Calculated properties

initially bare cubic TaN(100), then modified (added O: 5.2 per nm²), recoil ejection of O from the surface, kick along the outward normal to the O atom, which has 2 O-Ta bonds to the surface and is outermost, 0.77 nm² cell at 0 K, one trajectory after a recoil of 8.864 eV by r²SCAN molecular dynamics → normal kinetic energy of the O atom at 5.39 fs 7.05 eV, normal kinetic energy of the O atom at 11.87 fs 4.17 eV, normal kinetic energy of the O atom at 20.43 fs 2.47 eV, normal kinetic energy of the O atom at 29.12 fs 1.66 eV, normal kinetic energy of the O atom at 41.64 fs 1.08 eV, normal kinetic energy of the O atom at 58.81 fs 0.76 eV